[transition-state theory on r2SCAN+rVV10] disordered RuO2 on Ru(0001) with an OH density of 3.8 nm⁻² (ruthenium native-oxide model), reaction CoCp2 → C10H9Co* + H* (by C-H scission, and then H2O leaves to the gas, taking the surface's OH with it; CoCp2 = bis(cyclopentadienyl)cobalt), supercell area 1.57 nm², p_gas = 10 Pa (remark: this method missed its lab check on sticking probabilities; an upper limit; crowded by its periodic images; one patch of a glass that a learned potential made; the adsorbed molecule is an ion): log10 of the net rate per site in s⁻¹ at 150 °C, ignoring competing reactions = -2.3, log10 of the net rate per site in s⁻¹ at 250 °C, ignoring competing reactions = 0.4, log10 of the net rate per site in s⁻¹ at 350 °C, ignoring competing reactions = 2.3, log10 of the net rate per site in s⁻¹ at 450 °C, ignoring competing reactions = 3.4
[transition-state theory on optB88-vdW//r2SCAN+rVV10] F-terminated amorphous SiO2 (4.1 F nm⁻²), reaction RuCp2 → Ru(C5H5)* + C5H5* (opening one of the surface's Si-O bonds; RuCp2 = bis(cyclopentadienyl)ruthenium), supercell area 1.45 nm², p_gas = 10 Pa (remark: r2SCAN+rVV10 missed its lab check on sticking probabilities; one patch of a glass that a learned potential made; the product can fall back, so it assumes a further step that takes 1 s; the slab has a lower form): log10 of the net rate per site in s⁻¹ at 150 °C, ignoring competing reactions = -40.4, log10 of the net rate per site in s⁻¹ at 250 °C, ignoring competing reactions = -35.0, log10 of the net rate per site in s⁻¹ at 350 °C, ignoring competing reactions = -31.3, log10 of the net rate per site in s⁻¹ at 450 °C, ignoring competing reactions = -28.6